interstitial O near the interface of monoclinic HfO2(001) on amorphous SiO2, 2.1 Å into the monoclinic HfO2 from interface 1, bonded to 1 O at charge +2, bonded to 1 Hf + 2 Si at charge -2; TASK (remark: one site in one model; a metastable level in HSE06; includes a wider rearrangement of the stack; the defect moves or rebonds away from this site; not converged with the cell's size; its depth differs with its charge; the same calculation in HSE06 missed its lab check); transition level above valence band of monoclinic HfO2 (+1/0): 0.39 eV